DFT results

1. tetragonal strontium titanium oxide, Ge_Ti defect, 1-in-8 replacement: AM05 (remark: doubtful: it includes the strain energy of another functional's geometry) substitution energy 4.92 eV
2. tetragonal Ag2 Mg6 Sr1 [P4/mmm], Y_Sr defect, 1-in-4 replacement: OFR2 substitution energy 0.21 eV
3. Ga1 In3 S1 Se3, Pb_Ga defect in a sheet, 1-in-4 replacement: r²SCAN substitution energy 1.31 eV
4. monoclinic Al3 As2 B3 P4 [Cm], In_Al defect (site 1 of 3), 1-in-6 replacement: LDA (remark: doubtful: it includes the strain energy of another functional's geometry) substitution energy 1.38 eV
5. orthorhombic Pb1 Sn3 Te4 [Cmmm], As_Te defect (next to 2 Pb and 4 Sn), 1-in-16 replacement: MACE-MPA-0 (machine-learned potential) substitution energy 0.82 eV
6. Mg3Cd3S2Te4 [P1], P substituting for S (next to 2 Cd and 2 Mg), 1 in 6: GGA-PBEsol substitution energy 2.41 eV
7. Ti2AgAl3 [R-3m], Si substituting for Al, 1 in 12: rMS-RPBEl (remark: doubtful: it includes the strain energy of another functional's geometry) substitution energy 0.09 eV
8. orthorhombic Ca1 Ge1 Mg1 [Pnma], As_Ge defect, 1-in-8 replacement: r²SCAN substitution energy -0.74 eV
9. lanthanum zirconium oxide pyrochlore, Sn_Zr defect, 1-in-8 replacement: GGA-PBEsol substitution energy 5.16 eV
10. Hf2SSe3 [P2/m], Br substituting for S, 1 in 4: HSE06+D3(BJ) substitution energy 0.56 eV
11. monoclinic Ga4 S3 Te1 [Cm], Se_S defect (site 1 of 3), 1-in-12 replacement: vdW-DF3-opt1 (remark: doubtful: it includes the strain energy of another functional's geometry) substitution energy 0.23 eV
12. Mg2Si [Pnma], Ca substituting for Mg (13-fold site), 1 in 32: r²SCAN substitution energy -1.08 eV